DFT-PBE predicts that the TiHfCN(1 1 0) surface (#123) (film thickness 4.5 Å) has a work function of 2.77 eV.
DFT-PBEsol gives the (0 0 1) surface of Ni2Cu3 intermetallic (#71) (film thickness 12.4 Å) a work function of 4.81 eV.
DFT-PBE gives the (1 0 1) surface of titanium vanadium silicide (TiV4Si3) (#140) (film thickness 8.5 Å) a work function of 4.21 eV.
revTPSS gives the (11-20) surface of B3As2Sb (P3m1) (5.2 Å film) a work function of 5.20 eV.